Simulation summary

1. Ir₄Ga₄AlB (#12): r²SCAN average of the 9 shortest interatomic distances from the Ga site 2.739 Å